Crystal, Case, Functional, Remark, Decadic logarithm of the maximum rate coefficient in s⁻¹ at 300 °C in 100 Pa of N₂
gas-phase reaction Zn(iPr-amd)(C2H5) → Zn(C2H5) + iPr-amd, "iPr-amd: N,N'-diisopropylacetamidinate", a collision-limit estimate on ωB97M(2)//PBE0-D3(BJ) with Lindemann falloff, not checked against measurements, -13.8